ordered K₁.₅Na₁.₅Ni₂O₄ (space group P1, triclinic); r2SCAN+U; bulk modulus: 38 GPa
Zn2Pt2HfO8 (space group Pnnm); r2SCAN; bulk modulus: 194 GPa
K₂AgAu (space group Cmcm, orthorhombic); r2SCAN+rVV10; bulk modulus: 24 GPa
Pm7Mn9O28 (space group Cm); r2SCAN+U; bulk modulus: 193 GPa
B₄O₃N₂ (space group P2₁/m, monoclinic); r2SCAN+rVV10; bulk modulus: 96 GPa
RbBeP (space group Pnma, orthorhombic); r2SCAN+rVV10; bulk modulus: 31 GPa
Cr2C (space group Pnnm); r2SCAN; bulk modulus: 127 GPa
Mn₂NiBe (space group P4/nmm, tetragonal), without spin polarization; r2SCAN; bulk modulus: 242 GPa